At the r²SCANh level, monoclinic KCu11(PO4)4 in Cm shows a net moment of 0.0 μB per atom.
At the r²SCAN+U level, triclinic NaCa4Ti4NbSi5O25 in P1 shows a net moment of 0.0 μB per atom.
According to DFT-r2SCAN, tetragonal Ti3Re2Sn in P4/mmm has a net moment of 0.0 μB per atom.
According to r²SCAN+rVV10, monoclinic Bi6TiO8(PO4)2 in C2 has a net moment of 0.0 μB per atom.